DFT results

When TiO₂ (titanium oxide) (P6₂22) is calculated with PBE, the ΔE relative to P3121 is 1.21 meV atom⁻¹.
When trigonal Se is calculated with PBE+D3(BJ), the ΔE relative to P3121 is -0.01 meV atom⁻¹.